1. Si7C5 (space group Pm, No. 6), neutral vacant C site (VC) (site 1 of 5), 48-site supercell: DFT-PBEsol N(E) within ~0.4 eV of EF 0.169 states/eV per atom
2. InPt5 (space group P-62m, No. 189): mTASK N(E) within ~0.4 eV of EF 0.916 states/eV per atom